Computed values

Q: What does r2SCAN molecular dynamics give for the recoil ejection of Cu from the surface of initially clean Cu(111) with 13.7 O atoms added per nm² (surface-normal outward recoil, E_r = 7.974 eV, Cu with 4 Cu-Cu / 2 Cu-O bonds to the surface, 0.93 Å below the topmost atom, lateral cell 0.66 nm², 0 K, one trajectory)?
A: The force on Cu at 10.49 fs (positive back toward the surface) is 2.73 eV/Å, the force on Cu at 22.53 fs (positive back toward the surface) is 1.77 eV/Å, the force on Cu at 35.57 fs (positive back toward the surface) is 1.52 eV/Å, the force on Cu at 47.34 fs (positive back toward the surface) is 1.44 eV/Å, the force on Cu at 62.7 fs (positive back toward the surface) is 1.81 eV/Å and the force on Cu at 79.8 fs (positive back toward the surface) is 1.90 eV/Å.